Simulation summary

clean a-HfO2 surface, tetrakis(dimethylamido)hafnium adsorbed on a full inhibitor layer of aniline (bound by aniline → C6H6N* + H*; 1.7 per nm²), less one molecule per cell,, 1.19 nm² cell | ωB97M-V//r²SCAN+rVV10 (remark: not checked against measurements; one patch of a glass that a learned potential made; the reference layer relaxed to a lower form) | molecular adsorption energy (negative if bound): -3.47 eV